Computed values

Q: What does DFT-r2SCAN give for the (110) surface plane of orthorhombic NbGaAl (space group Imm2)?
A: The vacuum work function is 4.04 eV.

Q: What does DFT-PBEsol give for the (0001) surface of Hf3In2C2 (space group P-3m1)?
A: The vacuum work function is 4.19 eV.

Q: What does DFT-r2SCAN give for the (20-1) surface plane of monoclinic Ni5Si4 (space group P2_1/m) (without spin polarization)?
A: The vacuum work function is 4.63 eV.

Task: estimate the DFT-r2SCAN result for the (0001) surface plane of hexagonal Ru8B3 (space group P6_3/mmc).
Answer: vacuum work function 4.55 eV

Task: estimate the DFT-r2SCAN result for the (0001) surface plane of hexagonal TmV17B36 (space group P6/mmm).
Answer: vacuum work function 3.33 eV

Task: estimate the DFT-r2SCAN result for the (111) surface plane of orthorhombic Ir2Ga2Sn (space group Pbcn).
Answer: vacuum work function 4.54 eV

Q: What does DFT-r2SCAN give for the (012) surface plane of orthorhombic ThTiN2 (space group Pnma)?
A: The vacuum work function is 2.86 eV.

Q: What does DFT-r2SCAN give for the (001) surface plane of tetragonal Y5GaS4 (space group I4/m)?
A: The vacuum work function is 2.79 eV.

Task: estimate the DFT-PBEsol result for the (101) surface plane of orthorhombic ZrNbNi6 (space group Cmmm) (without spin polarization).
Answer: vacuum work function 4.62 eV

Q: What does DFT-r2SCAN give for the (20-21) surface plane of hexagonal PaNi5 (space group P6/mmm)?
A: The vacuum work function is 4.19 eV.

Q: What does DFT-r2SCAN give for the (111) surface plane of tetragonal LaCuSb2 (space group P4/nmm)?
A: The vacuum work function is 3.76 eV.

Task: estimate the DFT-r2SCAN result for the (100) surface of Ni5Al6 (space group Immm) (no spin).
Answer: vacuum work function 4.81 eV

Task: estimate the DFT-r2SCAN result for the (111) surface plane of cubic YBi2Mn3O11 (space group Pn-3).
Answer: vacuum work function 6.27 eV

Q: What does DFT-r2SCAN give for the (201) surface plane of orthorhombic ZrCuSi (space group Pnma)?
A: The vacuum work function is 3.87 eV.

Q: What does DFT (LDA) give for the (01-14) surface plane of trigonal Hf2Cd2N (space group P-3m1)?
A: The vacuum work function is 4.21 eV.

Task: estimate the DFT-r2SCAN result for the (010) surface of Hf3C2 (space group Fddd).
Answer: vacuum work function 3.58 eV

Task: estimate the r2SCAN+rVV10 result for the (001) surface plane of tetragonal RbIr4GaAl2Ge (space group P4/nmm).
Answer: vacuum work function 1.95 eV

Q: What does DFT-r2SCAN give for the (112) surface of MnFe2Co (space group I4/mmm)?
A: The vacuum work function is 4.78 eV.

Task: estimate the r2SCAN+rVV10 result for the (13-3) surface of Pd6B (space group C2/c).
Answer: vacuum work function 5.13 eV

Task: estimate the DFT-PBEsol result for the (10-11) surface plane of AlB2-type TiB2 (space group P6/mmm).
Answer: vacuum work function 4.58 eV
In the lab, TiB2 (P6/mmm) shows a work function of 3.95 eV (Richardson constant A = 35 A/cm2/K2, thermionic emission).

Task: estimate the DFT-r2SCAN result for the (01-13) surface plane of trigonal Zr2O (space group P-3m1).
Answer: vacuum work function 3.15 eV

Task: estimate the DFT-r2SCAN result for the (10-1) surface plane of monoclinic Ta6Ga2Ge9As (space group C2).
Answer: vacuum work function 4.32 eV

Task: estimate the r2SCAN+rVV10 result for the (10-1) surface of KTaW2Te3 (space group P21/m).
Answer: vacuum work function 4.03 eV

Q: What does DFT-r2SCAN give for the (001) surface plane of monoclinic FeCo3Sb4 (space group C2/m)?
A: The vacuum work function is 4.59 eV.

Q: What does DFT-r2SCAN give for the (211) surface of Zr2Ag2Al (space group P4/mbm)?
A: The vacuum work function is 4.07 eV.

Task: estimate the DFT-r2SCAN result for the (0001) surface of Sc2ZrInP2S2 (space group R-3m).
Answer: vacuum work function 3.94 eV

Q: What does DFT-r2SCAN give for the (100) surface plane of monoclinic ScTi5N3 (space group C2/m)?
A: The vacuum work function is 3.51 eV.

Q: What does DFT-r2SCAN give for the (10-11) surface plane of trigonal Ti4Al2ON (space group P-3m1)?
A: The vacuum work function is 4.01 eV.

Task: estimate the r2SCAN+rVV10 result for the (111) surface plane of cubic RhCuAl2 (space group Fm-3m).
Answer: vacuum work function 4.40 eV

Task: estimate the DFT-r2SCAN result for the (100) surface of Rb4Nb9O16 (space group Fmm2).
Answer: vacuum work function 1.31 eV

Q: What does DFT-PBEsol give for the (0001) surface plane of rhombohedral BaYS2 (space group R-3m)?
A: The vacuum work function is 2.44 eV.

Q: What does DFT-r2SCAN give for the (10-13) surface plane of hexagonal Mo5N6 (space group P6_3/mcm)?
A: The vacuum work function is 4.06 eV.